DFT results

[r2SCAN with a full core hole] low-density amorphous structure of InGaZnO4 at 5.53 grams per cubic centimetre, O atom (of a hydroxyl; neighbours In at 2.18 Å (which has 6 O), In at 2.25 Å (6 O); H at 0.967 Å; 0.97 Å from the defect) at interstitial H (charge +1; as a hydroxyl; nearest metals In at 2.7 Å, In at 2.8 Å, In at 3.0 Å, Ga at 3.2 Å and Ga at 3.3 Å), 1 eV broadening, energy scale calibrated to ZnO's measured peak (remark: not checked against measurements; a learned potential made the glass; includes a lasting rearrangement of the glass): cross section at the 1st of 2 maxima in the O K-edge NEXAFS spectrum = 1.47 Mb, O K-edge absorption cross section at the 2nd of 2 peaks = 0.77 Mb